DFT results

## Fe₄ZnB₄ (P4̄m2, tetragonal)
r²SCAN results
ρ$_{calc}$: 7.03 g/cm³
energy relative to competing phases: 19 meV per atom
energy of cohesion: 5.20 eV/atom
DOS at E$_{F}$: 0.35 per eV per atom

## monoclinic La$_{2}$SnS$_{4}$ (Cc)
r2SCAN+rVV10 results
remark: without LO-TO splitting
top zone-centre optical mode: 281 cm^-1

## CsCl-type MgRh (Pm$\bar{3}$m)
r²SCAN results
minimum over directions of the r2SCAN phonon-limited resistivity ρ at 300 K: 4.39 micro-ohm cm
maximum-to-minimum directional resistivity ratio from the r²SCAN functional: 1
Ziman resistivity ρ$_{e}$-ph at T = 77 K (r²SCAN): 0.77 micro-ohm cm
phonon-limited (1/ρ)(dρ/dT) at T = 300 K from r2SCAN: 0.357 % per K
electron transport lifetime τ$_{tr}$ at 300 K (Drude model, r2SCAN): 21.5 fs
Drude plasma frequency calculated with r2SCAN: 7.21 eV

## hexagonal SrGaSi (P6$_{3}$/mmc)
r²SCAN results
volume per atom: 23.9 Å^3/atom